LAK on r2SCAN geometries predicts that a Ga atom (bonded to 4 O at 1.82 to 1.90 Å) in a-InGaZnO$_{4}$ (cooling rate 3 K/ps) (sample 2, generated by quenching, no defect introduced) (remark: such values missed their lab check; a learned potential made the glass; the sign means little, as η is near 1) has a quadrupole coupling C_Q of ⁷¹Ga of 17.2 MHz.